Simulation summary

Q: What does DFT-HSE06 give for Fe2Ir(001) in C2/m (11.7 Å film) (remark: doubtful: it includes the strain energy of another functional's geometry)?
A: The surface energy σ is 2.46 J/m2.